palladium gold tin arsenide Pd<sub>4</sub>AuSnAs<sub>2</sub> (space group Immm, #71) | GGA-PBEsol (remark: doubtful: the cell and its end members may not have kept one structure) | ΔH<sub>mix</sub> relative to Au<sub>5</sub>SnAs<sub>2</sub> (Immm) and Pd<sub>5</sub>SnAs<sub>2</sub> (Immm) -0.378 meV per atom